r²SCAN on HSE06 geometries run on monoclinic HfO2, substitutional Mo on the Hf site (MoHf), charge +1, spin 1/2, about C1 symmetry, nucleus: Mo with 7 O at 1.89 to 2.26 Å, part of the defect and with the most spin (remark: transition-metal guests' couplings missed their lab check; the orbital term is left out, and may be large) finished: isotropic ⁹⁵Mo hyperfine coupling a = 81.9 MHz, axial ⁹⁵Mo hyperfine coupling b (A∥ = a + 2b) = -33.2 MHz